Computed values

When monoclinic Zn2SiGeN4 (Pc, #7) is calculated with hybrid DFT (HSE06) (remark: doubtful: it includes the strain energy of another functional's geometry), the energy of mixing ΔE_mix (reference states: ZnGeN2 and ZnSiN2, both in space group Pna21) is 2.263 meV/atom.